crystal; system; method; remark; result
gas-phase reaction TiBr3 → TiBr2 + Br; -; PBE0-D3(BJ); -; "Ti-Br distance to the leaving ligand in the reactant 2.337 Å; total Wiberg-Mayer bond order to the leaving ligand 1.02; relaxed force constant of the bond that breaks 209 N/m; Bader charge on the leaving ligand in the reactant -0.57 e; electronic dissociation energy to unrelaxed fragments 396 kJ/mol"
F in place of O at the 180° domain wall on (010) in polar orthorhombic (Pca21) Hf0.5Zr0.5O2; with the tetragonal pattern kept and the polar layers in register, cations ordered in planes that alternate along c, charge +1, defect at (0.25, 0.75, 0.25) of the non-polar parent's cell, 3-fold O site, one defect per 53 Å² of wall, wall moving with oxygen staying in its cation tetrahedron; LDA on r2SCAN+rVV10 geometries; not checked against measurements; barrier for the same area of wall without the defect 0.080 eV
fivefold site of GaF3(01-12); reaction Ga* + 3 F* + 2 PMe3(g) → Ga vacancy + GaF3(PMe3)2(g) at a top Ga atom (originally bonded to 5 F), 2.01 nm² cell; r2SCAN+rVV10; not checked against measurements; overall reaction energy per atom removed 2.12 eV
Ti3AlC(001)/m-HfO2(001)/Ti3AlC(001) stack; "Ti atom (bonded to 1 C at 2.10 Å, 1 O at 2.54 Å, 3 Al at 2.82 to 2.91 Å and 1 Hf at 3.27 Å; in the electrode's outer plane) in a stack"; DFT (r2SCAN); "one small model of the interface; the stack's own moments are left out"; Bader charge of Ti (ground state) 1.05 e